First-principles data

Within BEEF-vdW on rev-vdW-DF2 geometries, an ordered monolayer of the thiol C18H38S (R-SH → RS* + H*, R = octadecyl, H* on a surface anion) on bare rutile TiO2(110) (remark: not checked against measurements; sensitive to the slab's thickness; a small difference, which magnifies errors; at one density or more, not every molecule is bonded to the surface; at one density or more, protons moved, so the layer isn't quite the equation's product) is found to have an incremental reaction energy per added molecule (3.49 → 5.23 nm⁻², negative if exothermic) of -1.4 eV.
An ordered monolayer of the sulfonic acid C12H26O3S (R-SO3H → RSO3* + ½ H2, R = dodecyl) on bare W(110) substrate was studied in r²SCAN+rVV10 on rev-vdW-DF2 geometries (remark: not checked against measurements; a small difference, which magnifies errors), where its incremental reaction energy per added molecule (3.54 → 4.04 nm⁻², negative if exothermic) equals -4.2 eV and its incremental reaction energy per added molecule (4.04 → 4.72 nm⁻², negative if exothermic) equals -4.3 eV.
Within r²SCAN+rVV10, an inhibitor layer of acetic acid (bound by AcOH + OH* → C2H3O2* + H2O) on a-Al₂O₃ with an OH site density of 7.2 sites/nm² (A = 1.11 nm² per cell) (remark: this method missed its lab check on layers' densities and losses; one patch of a glass that a learned potential made; the slab has a lower form) is found to have a coverage-dependent reaction energy per added molecule (0 to 0.9 molecules per nm²) of -0.81 eV, a coverage-dependent reaction energy per added molecule (0.9 to 1.8 molecules per nm²) of -0.70 eV, a coverage-dependent reaction energy per added molecule (1.8 to 2.7 molecules per nm²) of -0.77 eV, a coverage-dependent reaction energy per added molecule (2.7 to 3.6 molecules per nm²) of -0.25 eV and a coverage-dependent reaction energy per added molecule (3.6 to 4.5 molecules per nm²) of 0.39 eV.
An ordered monolayer of the thiol C18H38S (R-SH → RS* + ½ H2, R = octadecyl) on bare Mo(110) was studied in r²SCAN+rVV10 on rev-vdW-DF2 geometries (remark: not checked against measurements; a small difference, which magnifies errors), where its incremental reaction energy per added molecule (3.58 → 4.09 nm⁻², negative if exothermic) equals -3.9 eV and its incremental reaction energy per added molecule (4.09 → 4.77 nm⁻², negative if exothermic) equals -3.9 eV.
An inhibitor layer of HCOOH (bound by HCOOH → CHO2* + ½ H2) on clean (100) surface of TiN (A = 1.78 nm² per cell) was studied in RPBE//r²SCAN+rVV10 (remark: r2SCAN+rVV10 missed its lab check on layers' densities and losses; its electronic state is in doubt), where its coverage-dependent reaction energy per added molecule (3.9 to 4.5 molecules per nm²) equals -1.36 eV, its coverage-dependent reaction energy per added molecule (4.5 to 5 molecules per nm²) equals -1.23 eV, its coverage-dependent reaction energy per added molecule (5 to 5.6 molecules per nm²) equals -1.00 eV and its coverage-dependent reaction energy per added molecule (5.6 to 6.2 molecules per nm²) equals 0.58 eV.
Within r²SCAN+rVV10, an inhibitor layer of ethanethiol (bound by EtSH → C2H5S* + ½ H2) on bare Cu(111) (1.48 nm² cell) (remark: this method missed its lab check on layers' densities and losses) is found to have a coverage-dependent reaction energy per added molecule (4 to 4.7 molecules per nm²) of -1.37 eV, a coverage-dependent reaction energy per added molecule (4.7 to 5.4 molecules per nm²) of -1.24 eV, a coverage-dependent reaction energy per added molecule (5.4 to 6.1 molecules per nm²) of -1.48 eV and a coverage-dependent reaction energy per added molecule (6.1 to 6.7 molecules per nm²) of 0.50 eV.
An ordered monolayer of the thiol C11H24S (R-SH → RS* + H*, R = undecyl, H* on a surface anion) on clean monoclinic WO₃(001) was studied in optB88-vdW on rev-vdW-DF2 geometries (remark: not checked against measurements; a small difference, which magnifies errors; at one density or more, protons moved, so the layer isn't quite the equation's product), where its incremental reaction energy per added molecule (1.84 → 3.69 nm⁻², negative if exothermic) equals -2.4 eV.
Within r²SCAN+rVV10, an inhibitor layer of isopropanol (bound by iPrOH → C3H7O* + ½ H2) on bare Ru(0001) (1.57 nm² cell) (remark: this method missed its lab check on layers' densities and losses) is found to have a coverage-dependent reaction energy per added molecule (0 to 0.6 molecules per nm²) of -1.24 eV, a coverage-dependent reaction energy per added molecule (0.6 to 1.3 molecules per nm²) of -1.24 eV, a coverage-dependent reaction energy per added molecule (1.3 to 1.9 molecules per nm²) of -1.20 eV, a coverage-dependent reaction energy per added molecule (1.9 to 2.5 molecules per nm²) of -1.21 eV, a coverage-dependent reaction energy per added molecule (2.5 to 3.2 molecules per nm²) of -1.03 eV and a coverage-dependent reaction energy per added molecule (3.2 to 3.8 molecules per nm²) of -0.86 eV.
An inhibitor layer of (dimethylamino)trimethylsilane (bound by SiMe3(NMe2) + H* → SiC3H9* + C2H7N) on a-SiO₂ with an OH site density of 4.1 sites/nm² (A = 1.45 nm² per cell) was studied in rev-vdW-DF2//r²SCAN+rVV10 (remark: r2SCAN+rVV10 missed its lab check on layers' densities and losses; one patch of a glass that a learned potential made; the slab has a lower form), where its coverage-dependent reaction energy per added molecule (0 to 0.7 molecules per nm²) equals -0.97 eV, its coverage-dependent reaction energy per added molecule (0.7 to 1.4 molecules per nm²) equals -1.00 eV, its coverage-dependent reaction energy per added molecule (1.4 to 2.1 molecules per nm²) equals -0.71 eV, its coverage-dependent reaction energy per added molecule (2.1 to 2.8 molecules per nm²) equals -0.53 eV and its coverage-dependent reaction energy per added molecule (2.8 to 3.4 molecules per nm²) equals -0.02 eV.
Within optB88-vdW on rev-vdW-DF2 geometries, an ordered monolayer of the alcohol C8H18O (R-OH → RO* + H*, R = octyl, H* on a surface anion) on clean monoclinic HfO₂(1̄11) (remark: not checked against measurements; a small difference, which magnifies errors; at one density or more, protons moved, so the layer isn't quite the equation's product) is found to have an incremental reaction energy per added molecule (2.29 → 4.58 nm⁻², negative if exothermic) of -2.1 eV.
An inhibitor layer of acetic acid (bound by AcOH + OH* → C2H3O2* + H2O) on Cu₂O(100) with 5.6 bridging OH per 100 Å² (model for the native oxide on copper) (A = 1.43 nm² per cell) was studied in r²SCAN+rVV10 (remark: this method missed its lab check on layers' densities and losses), where its coverage-dependent reaction energy per added molecule (4.2 to 4.9 molecules per nm²) equals -0.24 eV and its coverage-dependent reaction energy per added molecule (4.9 to 5.6 molecules per nm²) equals -0.08 eV.
Within ωB97M-V//r²SCAN+rVV10, an inhibitor layer of ethanol (bound by EtOH + OH* → C2H5O* + H2O) on a-Ta₂O₅ with an OH site density of 4.7 sites/nm² (A = 1.27 nm² per cell) (remark: r2SCAN+rVV10 missed its lab check on layers' densities and losses; one patch of a glass that a learned potential made; the slab has a lower form) is found to have a coverage-dependent reaction energy per added molecule (0 to 0.8 molecules per nm²) of -0.33 eV, a coverage-dependent reaction energy per added molecule (0.8 to 1.6 molecules per nm²) of -0.36 eV, a coverage-dependent reaction energy per added molecule (1.6 to 2.4 molecules per nm²) of -0.36 eV, a coverage-dependent reaction energy per added molecule (2.4 to 3.1 molecules per nm²) of -0.28 eV, a coverage-dependent reaction energy per added molecule (3.1 to 3.9 molecules per nm²) of -0.33 eV and a coverage-dependent reaction energy per added molecule (3.9 to 4.7 molecules per nm²) of 0.14 eV.